Relaxed structures from a DFT study of Al on Ge's site next to Sb on Ge's site in Ge (Fd-3m)

They can include metastable forms and reference structures, such as a clean host or a free molecule. Learned potentials proposed many of the starting structures, and made any amorphous part.

A periodic cell (AlGe254Sb), relaxed in HSE06:
256
Lattice="-11.372 11.372 11.372 11.372 -11.372 11.372 11.372 11.372 -11.372" pbc="T T T"
Ge 12.789 9.948 -9.95
Ge 9.948 12.79 -9.95
Ge 11.355 11.355 -8.526
Ge 12.793 7.108 -7.108
Ge 9.939 9.939 -7.108
Ge 7.108 12.793 -7.108
Ge 8.529 5.686 -5.688
Ge 14.218 5.688 -5.689
Ge 5.686 8.529 -5.687
Ge 11.372 8.531 -5.686
Ge 8.531 11.373 -5.686
Ge 5.687 14.218 -5.689
Ge 18.475 4.265 -4.267
Ge 9.953 7.107 -4.268
Ge 7.107 9.953 -4.268
Ge 4.265 18.475 -4.267
Ge 5.684 5.684 -2.851
Ge 11.385 5.688 -2.856
Ge 5.687 11.385 -2.856
Ge 14.215 2.843 -2.843
Ge 8.533 8.533 -2.848
Ge 2.843 14.215 -2.843
Ge 1.418 1.418 -1.42
Ge 12.795 1.42 -1.421
Ge 18.478 1.425 -1.417
Ge 4.264 4.264 -1.428
Ge 9.972 4.259 -1.444
Ge 15.637 4.264 -1.421
Ge 7.107 7.107 -1.435
Ge 12.797 7.107 -1.424
Ge 4.259 9.972 -1.443
Ge 9.953 9.953 -1.424
Ge 1.419 12.795 -1.421
Ge 7.107 12.797 -1.424
Ge 4.264 15.637 -1.421
Ge 1.424 18.479 -1.417
Ge 14.215 0.004 0.007
Ge 19.898 -0.001 0.002
Ge 5.665 2.809 -0.019
Ge 11.375 2.841 0
Ge 17.057 2.845 0.004
Ge 2.809 5.665 -0.019
Ge 8.566 5.698 -0.037
Ge 14.216 5.686 0
Ge 11.377 8.533 -0.004
Ge 5.698 8.566 -0.037
Ge 2.84 11.376 0
Ge 8.532 11.377 -0.004
Ge 0.004 14.215 0.007
Ge 5.686 14.216 0
Ge 2.845 17.058 0.004
Ge -0.001 19.898 0.002
Ge 7.205 4.183 1.324
Ge 4.183 7.205 1.325
Ge 7.104 -1.422 1.425
Ge 18.477 -1.424 1.422
Ge 4.24 1.403 1.421
Ge 9.962 1.408 1.42
Ge 15.637 1.424 1.426
Ge 1.403 4.241 1.421
Ge 12.797 4.262 1.42
Ge -1.422 7.104 1.425
Ge 9.963 7.107 1.422
Ge 15.637 7.103 1.426
Ge 1.407 9.962 1.42
Ge 7.107 9.964 1.422
Ge 4.262 12.797 1.42
Ge 1.423 15.637 1.426
Ge 7.102 15.637 1.426
Ge -1.424 18.478 1.422
Ge 2.842 -2.841 2.844
Ge 8.528 -2.844 2.844
Ge 5.684 0.001 2.845
Ge 11.379 -0.01 2.846
Ge 17.058 0 2.844
Ge -2.842 2.842 2.844
Ge 2.82 2.82 2.827
Ge 14.215 2.843 2.846
Ge 0.001 5.684 2.845
Sb 5.688 5.688 2.841
Ge 11.379 5.684 2.845
Ge -2.845 8.528 2.844
Ge 8.566 8.566 2.831
Ge -0.01 11.379 2.846
Ge 5.684 11.38 2.845
Ge 2.843 14.216 2.846
Ge -0.001 17.058 2.844
Ge 8.547 2.809 2.864
Ge 2.809 8.548 2.864
Ge 1.406 1.406 4.246
Ge 7.105 -4.263 4.265
Ge 4.261 -1.419 4.268
Ge 9.957 -1.432 4.266
Ge 15.636 -1.422 4.264
Ge 7.107 1.403 4.288
Ge 12.793 1.42 4.265
Ge -1.42 4.261 4.268
Ge 9.957 4.264 4.265
Ge 15.637 4.265 4.264
Ge -4.264 7.105 4.265
Ge 1.403 7.108 4.288
Ge 12.797 7.109 4.267
Ge 7.204 7.205 4.346
Ge -1.432 9.957 4.266
Ge 4.264 9.957 4.265
Ge 9.972 9.973 4.27
Ge 1.42 12.793 4.265
Ge 7.108 12.797 4.267
Ge -1.422 15.636 4.264
Ge 4.264 15.637 4.264
Al 4.164 4.164 4.365
Ge 11.376 -2.85 5.686
Ge 5.684 -2.841 5.687
Ge 2.843 0.01 5.685
Ge 8.54 -0.015 5.687
Ge 14.215 0 5.686
Ge 0.009 2.844 5.685
Ge 5.701 2.82 5.709
Ge 11.372 2.838 5.691
Ge -2.842 5.685 5.687
Ge 2.82 5.702 5.709
Ge 8.547 5.665 5.719
Ge 14.215 5.683 5.686
Ge -0.016 8.54 5.687
Ge 5.665 8.548 5.72
Ge 11.375 8.529 5.688
Ge -2.851 11.376 5.686
Ge 2.838 11.373 5.691
Ge 8.529 11.376 5.688
Ge -0.001 14.215 5.686
Ge 5.683 14.216 5.686
Ge 12.792 -7.108 7.108
Ge 4.264 -4.264 7.108
Ge 9.946 -4.265 7.104
Ge 15.634 -4.263 7.104
Ge 1.425 -1.418 7.104
Ge 7.107 -1.424 7.111
Ge 12.791 -1.422 7.106
Ge -1.418 1.425 7.104
Ge 4.283 1.406 7.123
Ge 9.948 1.418 7.111
Ge 15.635 1.429 7.1
Ge 7.107 4.241 7.126
Ge -4.264 4.265 7.108
Ge 1.406 4.283 7.123
Ge 12.793 4.264 7.109
Ge -1.424 7.107 7.111
Ge 4.24 7.108 7.126
Ge 9.961 7.109 7.121
Ge -4.266 9.946 7.104
Ge 1.418 9.949 7.111
Ge 7.109 9.962 7.121
Ge -7.108 12.792 7.108
Ge -1.422 12.792 7.106
Ge 4.264 12.794 7.109
Ge -4.264 15.634 7.104
Ge 1.429 15.635 7.1
Ge 5.685 -5.685 8.529
Ge 11.362 -5.689 8.522
Ge 2.843 -2.841 8.528
Ge 8.527 -2.846 8.53
Ge 14.212 -2.843 8.525
Ge 0.002 0.003 8.527
Ge 5.682 -0.016 8.546
Ge 11.372 -0.001 8.531
Ge -2.841 2.843 8.528
Ge 2.843 2.844 8.519
Ge 8.54 2.842 8.544
Ge -5.686 5.685 8.529
Ge -0.017 5.683 8.546
Ge 5.683 5.684 8.528
Ge 11.378 5.683 8.539
Ge -2.846 8.527 8.53
Ge 2.842 8.541 8.544
Ge 8.528 8.528 8.535
Ge 14.215 8.522 8.525
Ge -5.689 11.362 8.522
Ge -0.002 11.372 8.53
Ge 5.683 11.379 8.539
Ge 11.37 11.371 8.529
Ge -2.844 14.213 8.525
Ge 8.521 14.215 8.525
Ge 9.94 -7.109 9.944
Ge 12.779 -4.263 9.939
Ge 1.425 1.425 9.947
Ge 4.261 4.262 9.949
Ge -7.11 9.94 9.944
Ge -4.263 12.78 9.939
Ge 7.107 -4.266 9.953
Ge 4.265 -1.433 9.962
Ge 9.947 -1.422 9.951
Ge 7.107 1.418 9.953
Ge -1.433 4.265 9.962
Ge 9.957 4.263 9.961
Ge -4.267 7.107 9.953
Ge 1.417 7.107 9.953
Ge 7.103 7.104 9.951
Ge -1.422 9.948 9.951
Ge 4.262 9.957 9.961
Ge 9.95 9.95 9.953
Ge 11.356 -8.53 11.361
Ge 8.527 -5.687 11.373
Ge 5.685 -2.85 11.379
Ge 11.366 -2.844 11.373
Ge 2.843 0.001 11.37
Ge 8.527 -0.001 11.375
Ge 0 2.843 11.37
Ge 5.684 2.842 11.371
Ge -2.851 5.686 11.379
Ge 2.842 5.685 11.371
Ge 8.528 5.685 11.373
Ge -5.687 8.528 11.373
Ge -0.001 8.527 11.375
Ge 5.685 8.528 11.373
Ge -8.53 11.357 11.361
Ge -2.844 11.366 11.373
Ge 7.108 -7.108 12.796
Ge 1.425 -1.419 12.794
Ge 7.106 -1.424 12.795
Ge -1.42 1.425 12.794
Ge 4.264 1.421 12.793
Ge 9.946 1.425 12.794
Ge 1.421 4.265 12.793
Ge 7.105 4.264 12.793
Ge -7.109 7.109 12.796
Ge -1.424 7.107 12.796
Ge 4.263 7.105 12.792
Ge 1.425 9.946 12.794
Ge 5.687 -5.688 14.217
Ge 2.844 -2.843 14.215
Ge 0.013 0.013 14.213
Ge 5.685 0 14.215
Ge -2.843 2.845 14.215
Ge 2.846 2.846 14.213
Ge 8.525 2.845 14.215
Ge -5.689 5.687 14.217
Ge -0.001 5.685 14.215
Ge 5.683 5.684 14.214
Ge 2.845 8.525 14.216
Ge 8.521 8.522 14.215
Ge 4.265 -1.422 15.637
Ge 1.428 1.429 15.638
Ge 7.103 1.424 15.636
Ge -1.422 4.265 15.637
Ge 4.264 4.265 15.636
Ge 1.423 7.103 15.636
Ge 7.102 7.103 15.636
Ge 5.685 -2.847 17.056
Ge 2.843 0 17.058
Ge -0.001 2.843 17.058
Ge 5.683 2.843 17.057
Ge -2.847 5.686 17.056
Ge 2.843 5.683 17.057
Ge 1.423 -1.422 18.481
Ge -1.422 1.423 18.481
Ge 2.838 2.838 19.9

A periodic cell (AlGe254Sb), relaxed in r2SCAN:
256
Lattice="-11.352 11.352 11.352 11.352 -11.352 11.352 11.352 11.352 -11.352" pbc="T T T"
Ge 12.767 9.931 -9.933
Ge 9.93 12.768 -9.933
Ge 11.335 11.335 -8.511
Ge 12.77 7.096 -7.095
Ge 9.921 9.922 -7.096
Ge 7.096 12.771 -7.095
Ge 8.514 5.676 -5.678
Ge 14.193 5.678 -5.679
Ge 5.676 8.514 -5.678
Ge 11.352 8.516 -5.677
Ge 8.516 11.353 -5.677
Ge 5.678 14.194 -5.679
Ge 18.443 4.258 -4.26
Ge 9.935 7.095 -4.261
Ge 7.095 9.936 -4.261
Ge 4.257 18.443 -4.26
Ge 11.365 5.678 -2.852
Ge 5.678 11.366 -2.852
Ge 14.19 2.839 -2.838
Ge 5.674 5.675 -2.846
Ge 8.518 8.518 -2.843
Ge 2.838 14.191 -2.838
Ge 1.416 1.416 -1.417
Ge 12.773 1.417 -1.419
Ge 18.446 1.423 -1.414
Ge 4.257 4.257 -1.426
Ge 9.956 4.252 -1.442
Ge 15.61 4.257 -1.419
Ge 7.095 7.095 -1.432
Ge 12.774 7.095 -1.421
Ge 9.935 9.936 -1.421
Ge 4.251 9.956 -1.442
Ge 1.417 12.773 -1.419
Ge 7.095 12.775 -1.421
Ge 4.256 15.61 -1.419
Ge 1.423 18.447 -1.414
Ge 14.19 0.005 0.007
Ge 19.863 0 0.002
Ge 5.655 2.804 -0.02
Ge 11.356 2.836 0
Ge 17.027 2.841 0.004
Ge 2.803 5.656 -0.02
Ge 8.552 5.688 -0.039
Ge 14.191 5.676 0
Ge 11.357 8.518 -0.004
Ge 5.687 8.553 -0.039
Ge 2.835 11.356 0
Ge 8.518 11.358 -0.004
Ge 0.004 14.191 0.007
Ge 5.676 14.192 0
Ge 2.84 17.028 0.004
Ge -0.001 19.864 0.002
Ge 7.195 4.172 1.318
Ge 4.172 7.196 1.318
Ge 7.091 -1.419 1.422
Ge 18.445 -1.421 1.42
Ge 4.232 1.401 1.419
Ge 9.945 1.405 1.417
Ge 15.609 1.422 1.423
Ge 1.401 4.233 1.419
Ge 12.774 4.255 1.418
Ge -1.42 7.092 1.422
Ge 9.946 7.095 1.419
Ge 15.61 7.09 1.424
Ge 1.404 9.946 1.417
Ge 7.095 9.946 1.419
Ge 4.255 12.775 1.418
Ge 1.421 15.61 1.423
Ge 7.09 15.61 1.424
Ge -1.421 18.445 1.42
Ge 2.837 -2.836 2.839
Ge 8.513 -2.839 2.839
Ge 5.674 0.001 2.84
Ge 11.359 -0.01 2.841
Ge 17.028 0 2.839
Ge -2.837 2.838 2.839
Ge 2.815 2.815 2.824
Ge 14.191 2.838 2.841
Ge 0.001 5.674 2.84
Sb 5.677 5.678 2.837
Ge 11.359 5.675 2.84
Ge -2.839 8.514 2.839
Ge 8.552 8.553 2.827
Ge -0.011 11.36 2.841
Ge 5.674 11.36 2.84
Ge 2.838 14.191 2.841
Ge 0 17.029 2.839
Ge 8.534 2.804 2.858
Ge 2.803 8.534 2.858
Ge 1.403 1.403 4.238
Ge 7.092 -4.256 4.257
Ge 4.254 -1.417 4.26
Ge 9.94 -1.429 4.259
Ge 15.608 -1.419 4.256
Ge 7.095 1.401 4.281
Ge 12.771 1.418 4.257
Ge -1.417 4.254 4.26
Ge 9.94 4.257 4.257
Ge 15.609 4.258 4.257
Ge -4.256 7.093 4.257
Ge 1.401 7.095 4.281
Ge 12.774 7.097 4.259
Ge 7.195 7.196 4.342
Ge -1.43 9.94 4.259
Ge 4.257 9.94 4.257
Ge 9.956 9.956 4.263
Ge 1.418 12.771 4.257
Ge 7.096 12.775 4.259
Ge -1.42 15.609 4.256
Ge 4.257 15.61 4.257
Al 4.155 4.155 4.359
Ge 5.675 -2.836 5.677
Ge 11.356 -2.845 5.675
Ge 2.838 0.01 5.675
Ge 8.525 -0.015 5.677
Ge 14.19 0 5.675
Ge 0.009 2.839 5.675
Ge 5.69 2.815 5.699
Ge 11.352 2.834 5.68
Ge -2.837 5.675 5.677
Ge 2.815 5.691 5.699
Ge 8.534 5.656 5.711
Ge 14.191 5.673 5.676
Ge -0.015 8.526 5.677
Ge 5.655 8.534 5.711
Ge 11.356 8.514 5.678
Ge -2.846 11.357 5.675
Ge 2.833 11.353 5.68
Ge 8.514 11.356 5.678
Ge -0.001 14.191 5.675
Ge 5.673 14.191 5.676
Ge 12.77 -7.095 7.095
Ge 4.257 -4.256 7.095
Ge 9.928 -4.257 7.091
Ge 15.607 -4.255 7.091
Ge 1.422 -1.415 7.092
Ge 7.094 -1.421 7.099
Ge 12.769 -1.419 7.093
Ge -1.415 1.423 7.092
Ge 4.276 1.403 7.111
Ge 9.931 1.416 7.098
Ge 15.607 1.427 7.087
Ge 7.095 4.233 7.113
Ge -4.256 4.258 7.095
Ge 1.403 4.276 7.111
Ge 12.771 4.257 7.096
Ge -1.422 7.095 7.099
Ge 4.232 7.095 7.113
Ge 9.945 7.097 7.11
Ge -4.258 9.928 7.091
Ge 1.416 9.931 7.098
Ge 7.097 9.946 7.11
Ge -7.095 12.77 7.095
Ge -1.419 12.769 7.093
Ge 4.257 12.771 7.096
Ge -4.256 15.607 7.091
Ge 1.427 15.608 7.087
Ge 5.675 -5.675 8.514
Ge 11.341 -5.679 8.506
Ge 2.838 -2.836 8.513
Ge 8.512 -2.84 8.515
Ge 14.187 -2.838 8.51
Ge 0.002 0.003 8.511
Ge 5.673 -0.017 8.531
Ge 11.352 -0.001 8.515
Ge -2.836 2.839 8.513
Ge 2.838 2.839 8.505
Ge 8.525 2.838 8.529
Ge -5.676 5.675 8.514
Ge -0.017 5.673 8.531
Ge 5.674 5.674 8.513
Ge 11.359 5.673 8.524
Ge -2.841 8.513 8.515
Ge 2.837 8.526 8.529
Ge 8.513 8.514 8.52
Ge 14.19 8.507 8.51
Ge -5.679 11.342 8.506
Ge -0.001 11.352 8.515
Ge 5.673 11.36 8.524
Ge 11.35 11.351 8.514
Ge -2.838 14.188 8.51
Ge 8.506 14.191 8.51
Ge 9.922 -7.096 9.926
Ge 7.094 -4.259 9.935
Ge 12.756 -4.255 9.921
Ge 4.258 -1.43 9.945
Ge 9.93 -1.419 9.933
Ge 1.422 1.423 9.929
Ge 7.094 1.416 9.935
Ge -1.431 4.258 9.945
Ge 4.254 4.254 9.931
Ge 9.94 4.256 9.943
Ge -4.259 7.095 9.935
Ge 1.415 7.095 9.935
Ge 7.091 7.092 9.933
Ge -7.097 9.923 9.926
Ge -1.419 9.93 9.933
Ge 4.255 9.94 9.943
Ge 9.933 9.933 9.936
Ge -4.255 12.756 9.921
Ge 11.336 -8.514 11.34
Ge 2.838 0.001 11.35
Ge 0.001 2.839 11.35
Ge -8.515 11.337 11.34
Ge 8.513 -5.677 11.353
Ge 5.675 -2.845 11.359
Ge 11.346 -2.838 11.353
Ge 8.512 0 11.355
Ge 5.675 2.838 11.35
Ge -2.846 5.676 11.359
Ge 2.837 5.675 11.35
Ge 8.513 5.675 11.353
Ge -5.677 8.513 11.353
Ge -0.001 8.513 11.355
Ge 5.675 8.514 11.353
Ge -2.839 11.346 11.353
Ge 7.096 -7.095 12.774
Ge 1.422 -1.416 12.771
Ge 7.094 -1.421 12.773
Ge -1.417 1.423 12.771
Ge 4.257 1.419 12.77
Ge 9.928 1.423 12.772
Ge 1.418 4.258 12.77
Ge 7.092 4.257 12.77
Ge -7.096 7.096 12.774
Ge -1.421 7.095 12.773
Ge 4.256 7.093 12.77
Ge 1.423 9.928 12.772
Ge 5.677 -5.678 14.192
Ge 2.839 -2.838 14.19
Ge 0.013 0.014 14.188
Ge 5.675 0 14.189
Ge -2.838 2.84 14.19
Ge 2.841 2.842 14.188
Ge 8.51 2.841 14.19
Ge -5.678 5.677 14.192
Ge 0 5.675 14.189
Ge 5.674 5.674 14.189
Ge 2.84 8.51 14.19
Ge 8.506 8.507 14.19
Ge 4.258 -1.419 15.609
Ge 1.427 1.427 15.61
Ge 7.091 1.422 15.608
Ge -1.42 4.258 15.609
Ge 4.257 4.258 15.608
Ge 1.421 7.091 15.608
Ge 7.09 7.09 15.608
Ge 5.675 -2.842 17.025
Ge 2.838 0 17.028
Ge -0.001 2.839 17.028
Ge 5.673 2.838 17.027
Ge -2.842 5.676 17.025
Ge 2.838 5.673 17.027
Ge 1.421 -1.419 18.449
Ge -1.419 1.421 18.449
Ge 2.833 2.834 19.865
